Computed values

Crystal, Symmetry, Case, experimental value, Method, Remark, Result
WS2, P-3m1, -, WS2 (P63/mmc): bulk modulus = 61 GPa, PBE+D3(BJ), -, bulk modulus B 58 GPa
monoclinic Li5Cu2Ni5O12, "C2, No. 5", -, -, PBE+U, -, formation energy -1.44 eV atom⁻¹
rhombohedral Mn2Fe4HgGe, "R-3m, No. 166", -, -, DFT-PBE, not the ground state, formation energy 0.25 eV atom⁻¹
rhombohedral Hf2Zr2C3N, "R-3m, No. 166", -, -, vdW-DF-C09, doubtful: it includes the strain energy of another functional's geometry, formation energy -1.39 eV atom⁻¹
ZrNb4CrN6, P3m1, -, -, PET-OMat-S (machine-learned potential), -, C44 124.6 GPa
Heusler Ni2MnSn, -, -, saturation moment per atom = 1.05 μB (L2_1 Heusler), DFT-r2SCAN, -, net spin moment 1.11 μB per atom
1T-PtSe2, -, -, -, r2SCAN+D3(BJ), -, frequency of the lowest Γ-point optical mode (negative values denote imaginary frequencies) 176.2 cm^-1
hexagonal ordered Mg0.5Cd0.5C6, "P6/mmm, No. 191", under 20 GPa pressure, -, revTPSS, -, density of states N(E) averaged over approximately E_F ± 0.4 eV 0.173 states/eV per atom
cubic AgCu2In, "F-43m, No. 216", under 8 GPa pressure, -, DFT-r2SCAN, -, volume 14.6 Å3/atom
MoSi2-type Au2Al, "I4/mmm, No. 139", under 16 GPa pressure, -, DFT-r2SCAN, -, volume 15.0 Å3/atom
Ga5AlN5As, Cm, -, -, SevenNet-l3i5 (machine-learned potential), -, frequency of the lowest Γ-point optical mode (negative values denote imaginary frequencies) 74.89 cm^-1
orthorhombic InGaAlP3, "C222, No. 21", -, -, MACE-MPA-0+D3(BJ) (machine-learned potential), -, bulk modulus B 87 GPa
monoclinic CoRuNi2Ge4, "Pm, No. 6", -, -, PET-OMat-S (machine-learned potential), -, bulk modulus B 150 GPa
HfPtS2Se2, -, "two-dimensional crystal, isotropic in-plane strain of +3.2%", -, SCAN, -, elastic strain energy 18.50 meV atom⁻¹; mean in-plane 2D stress (positive = tensile) 2.477 N/m
Ag2MnSn2F14, C2/m, -, -, PBE+U, -, volume 15.2 Å3/atom
PtAuZn2Ge2, R3m, -, -, DFT-PBEsol, -, length of lattice vector a 4.218 Å; c lattice constant 20.93 Å; theoretical density 10.32 g/cm³; avg. NN distance r_NN 2.557 Å